First-principles data

- gas-phase dissociative ionization e⁻ + AlMe3(NCMe) → AlMe3 + MeCN⁺ + 2 e⁻, NCMe: acetonitrile: r2SCAN-D4//ωB97X-D3(BJ) (remark: not checked against measurements) 0 K thermochemical limit for the reaction 12.45 eV